Computed values

At the PET-OMat corrected by r²SCAN, by classical dynamics level, ZrVF6 (space group Fm-3m) shows a linear expansion coefficient α$_L$ averaged over 300–800 K of -4.6 ppm/K. According to PET-OMat corrected by r²SCAN, by classical dynamics, ErCrF$_6$ (space group Fm$\bar{3}$m, #225) has a linear expansion coefficient α$_L$ averaged over 300–800 K of 0.7 ppm/K.